Crystal; Symmetry; Theory; E_f [eV per atom]
orthorhombic Au5Al; Cmmm; DFT-r2SCAN; -0.14
K2SrMgBi2; P-4m2; MACE-MPA-0 (machine-learned potential); -0.55
trigonal In4Al2PSb5; P3m1; mBEEF; -0.22
trigonal Ti3PtZn2; P-3m1; DFT-r2SCAN; -0.43
tetragonal Ti3In; P4/mmm; PET-OMat-S (machine-learned potential); -0.10
tetragonal CdMg4SSe4; I-4m2; PET-OMat-S (machine-learned potential); -1.15
tetragonal ZrRuN; P4/nmm; DFT-PBEsol; -1.10
trigonal ordered In0.25Al0.75Sb; P3m1; rev-vdW-DF2; -0.15
tetragonal W2Cu3Zn; P4/mmm; DFT-PBEsol; 0.19
V2TaNbC4; Pmm2; DFT-r2SCAN; -0.61
orthorhombic Al5Bi2AsSe3; Pmm2; DFT (LDA); -0.41
cubic LiMgPtSb; F-43m; rev-vdW-DF2; -0.60